- monoclinic InGa3Al2N6 [#5], (100) surface, slab thickness = 4.8 Å: GGA-PBEsol electron affinity 4.38 eV
- MgCd5Te6 [Cm], (010) surface, 13.7 Å film: vdW-DF2 electron affinity 4.45 eV
- Hf2Pt3S7Se3, neutral Pt_Hf center (next to 1 S and 5 Se) in a sheet, 30 atoms per supercell: r²SCAN (remark: doubtful) electron affinity 4.75 eV
- monoclinic NiWO4 [#14], (001) surface, slab thickness = 7.5 Å: r²SCAN (remark: doubtful: the cell's symmetry or starting geometry may have kept it from a lower structure) electron affinity 5.09 eV
- anticotunnite Li2S, (010) surface, slab thickness = 9.4 Å: HSE electron affinity 1.58 eV
- tetragonal ZrOTe [#129], 2D sheet, 1 layer thick: r2SCAN+D3(BJ) electron affinity 4.46 eV
- orthorhombic HfSn2GeO8 [#65], (100) surface, slab thickness = 9.9 Å: vdW-DF3-opt2 electron affinity 6.04 eV
- cubic K2GeF6, (110) surface, slab thickness = 11.6 Å: r2SCAN+rVV10 electron affinity 1.83 eV
- rhombohedral CaTiO3 [#148], (10-11) surface, slab thickness = 4.4 Å: r²SCAN electron affinity 1.23 eV
- rhombohedral ordered Cd0.8Zn0.2S0.8Te0.2 [#160], (11-20) surface, slab thickness = 6.2 Å: vdW-DF-cx electron affinity 3.82 eV
- orthorhombic ordered Sn0.5Si0.5O2 [#65], (010) surface, slab thickness = 12.9 Å: HSE06@PBE electron affinity 5.17 eV
- monoclinic SnPt3S4Se4 [#8], 2D sheet, number of layers: 2: HSE12+SOC (remark: doubtful) electron affinity 4.84 eV
- CuAlTe2 [Pm], sheet, 1 layer: TASK electron affinity 2.39 eV
- trigonal ordered In0.75Al0.25As [#156], (11-20) surface, slab thickness = 4.2 Å: r²SCAN electron affinity 3.51 eV
- SrO2 [Cmcm], (100) surface, 12.9 Å film: r²SCAN electron affinity 1.33 eV
- BiTaO4 [Cm], (010) surface, 3.9 Å film: TM electron affinity 3.23 eV
- rhombohedral ordered Cd0.6Zn0.4Se0.2Te0.8 [#160], (11-20) surface, slab thickness = 6.6 Å: HSE electron affinity 3.50 eV
- hexagonal HCoOCl [#186], (11-20) surface, slab thickness = 8.2 Å: HSE electron affinity 3.29 eV
- monoclinic NaSnF2Cl [#11], (110) surface, slab thickness = 10.0 Å: LDA electron affinity 2.48 eV
- Ga2TeS [P63mc], sheet, 2 layers: rVV10 (remark: doubtful) electron affinity 4.28 eV
- CsVS2 [C2/c], (001) surface, 10.3 Å film: r²SCAN electron affinity 3.52 eV
- cubic MgCuP [#216], (110) surface, slab thickness = 4.1 Å: TASK electron affinity 1.59 eV
- rhombohedral InGa4N2As3 [#160], (11-20) surface, slab thickness = 5.6 Å: r²SCAN (remark: doubtful: the cell's symmetry or starting geometry may have kept it from a lower structure) electron affinity 4.39 eV
- orthorhombic NaBF4, (100) surface, slab thickness = 10.2 Å: HSE06@PBE electron affinity 1.12 eV